Simulation summary

wurtzite cadmium telluride, As at the Te position (As<sub>Te</sub>) by r²SCAN+rVV10, against HSE06's band edges -> energy of the defect's acceptor level (E<sub>VBM</sub> = 0) 0.12 eV, deepest defect energy level (above the VBM or below the CBM, whichever is closer) 0.12 eV
tetragonal Ag<sub>2</sub>MgGeSe<sub>4</sub> (space group I-4, tetragonal), Al at the Ge position (Al<sub>Ge</sub>) by r²SCAN+rVV10, against HSE06's band edges -> energy of the defect's acceptor level (E<sub>VBM</sub> = 0) 0.10 eV, deepest defect energy level (above the VBM or below the CBM, whichever is closer) 0.10 eV
orthorhombic Cd<sub>4</sub>Se<sub>3</sub>S (space group Pmn2<sub>1</sub>, orthorhombic), Ag at the Cd position (Ag<sub>Cd</sub>) by r²SCAN+rVV10, against HSE06's band edges -> energy of the defect's acceptor level (E<sub>VBM</sub> = 0) 0.66 eV, deepest defect energy level (above the VBM or below the CBM, whichever is closer) 0.66 eV, peak emission energy E<sub>em</sub> of the defect 0.86 eV, classical energy barrier to non-radiative capture at the defect 0.95 eV
9R perovskite barium metasilicate, Ag in an interstitial position (Ag<sub>i</sub>) by r²SCAN, against HSE06's band edges -> energy of the defect's acceptor level (E<sub>VBM</sub> = 0) 3.77 eV
rhombohedral ZnAlPSe (space group R3m, rhombohedral), Li at the Zn position (Li<sub>Zn</sub>) by r²SCAN, against HSE06's band edges -> energy of the defect's acceptor level (E<sub>VBM</sub> = 0) 0.54 eV, deepest defect energy level (above the VBM or below the CBM, whichever is closer) 0.54 eV
rock-salt zinc oxide, interstitial O (O<sub>i</sub>) by r²SCAN, against HSE06's band edges -> energy of the defect's acceptor level (E<sub>VBM</sub> = 0) 2.64 eV, deepest defect energy level (above the VBM or below the CBM, whichever is closer) 0.10 eV
rhombohedral ZnInAsSe (space group R3m, rhombohedral), Li at the Zn position (Li<sub>Zn</sub>) by a hydrogen-like model (on r²SCAN+rVV10's band mass) (remark: a hydrogen-like estimate) -> energy of the defect's acceptor level (E<sub>VBM</sub> = 0) 0.04 eV, deepest defect energy level (above the VBM or below the CBM, whichever is closer) 0.04 eV
tetragonal Al<sub>4</sub>C<sub>2</sub>SeS (space group I-4, tetragonal), Ca at the Al position (Ca<sub>Al</sub>) by r²SCAN, against HSE06's band edges -> energy of the defect's acceptor level (E<sub>VBM</sub> = 0) 1.67 eV, deepest defect energy level (above the VBM or below the CBM, whichever is closer) 0.62 eV
scheelite-type barium molybdate (space group I4<sub>1</sub>/a, tetragonal), Br in an interstitial position (Br<sub>i</sub>) by r²SCAN, against HSE06's band edges -> energy of the defect's acceptor level (E<sub>VBM</sub> = 0) 2.37 eV, deepest defect energy level (above the VBM or below the CBM, whichever is closer) 2.37 eV
cinnabar (mercury sulfide), Ag at the Hg position (Ag<sub>Hg</sub>) by r²SCAN+rVV10, against HSE06's band edges -> energy of the defect's acceptor level (E<sub>VBM</sub> = 0) 0.75 eV, deepest defect energy level (above the VBM or below the CBM, whichever is closer) 0.75 eV, peak emission energy E<sub>em</sub> of the defect 1.13 eV, classical energy barrier to non-radiative capture at the defect 0.95 eV
monoclinic Cd<sub>2</sub>Zn<sub>2</sub>TeSe<sub>3</sub> (space group C2, monoclinic), Cu at the Cd position (Cu<sub>Cd</sub>) by r²SCAN+rVV10, against HSE06's band edges -> energy of the defect's acceptor level (E<sub>VBM</sub> = 0) 0.87 eV, deepest defect energy level (above the VBM or below the CBM, whichever is closer) 0.87 eV, peak emission energy E<sub>em</sub> of the defect 0.73 eV, classical energy barrier to non-radiative capture at the defect 0.77 eV
Zn2SnSiP4 (space group I-4), Ga on Si's site by r²SCAN, against HSE06's band edges -> energy of the defect's acceptor level (E<sub>VBM</sub> = 0) 0.14 eV, deepest defect energy level (above the VBM or below the CBM, whichever is closer) 0.14 eV
monoclinic Ag<sub>2</sub>CdSnSe<sub>2</sub>S<sub>2</sub> (space group C2, monoclinic), H in an interstitial position (H<sub>i</sub>) by r²SCAN+rVV10, against HSE06's band edges -> energy of the defect's acceptor level (E<sub>VBM</sub> = 0) 1.01 eV, E<sub>f</sub>(H_i⁺, E<sub>F</sub> = E<sub>VBM</sub>) 0.52 eV
rhombohedral BaSrO<sub>2</sub> (space group R-3m, rhombohedral), interstitial O (O<sub>i</sub>) by r²SCAN, against HSE06's band edges -> energy of the defect's acceptor level (E<sub>VBM</sub> = 0) 2.53 eV, deepest defect energy level (above the VBM or below the CBM, whichever is closer) 1.47 eV
monoclinic lutetium pyrogermanate (Lu<sub>2</sub>Ge<sub>2</sub>O<sub>7</sub>) (space group C2/m, monoclinic), Lu-on-Ge antisite (Lu<sub>Ge</sub>) by r²SCAN, against HSE06's band edges -> energy of the defect's acceptor level (E<sub>VBM</sub> = 0) 1.62 eV, deepest defect energy level (above the VBM or below the CBM, whichever is closer) 1.62 eV
tetragonal Ag<sub>2</sub>InBSe<sub>4</sub> (space group I-4, tetragonal), O in an interstitial position (O<sub>i</sub>) by r²SCAN, against HSE06's band edges -> energy of the defect's acceptor level (E<sub>VBM</sub> = 0) 1.29 eV, deepest defect energy level (above the VBM or below the CBM, whichever is closer) 0.22 eV